Simulation summary

Within DFT-r2SCAN, monoclinic Ni₂AgSn₆ (#12) ((001) biaxial strain, ε = -0.75%) is found to have a volume of 21.5 A^3/atom.

Within HSE12s, Zr5C4O (R-3m) is found to have a volume of 12.7 A^3/atom.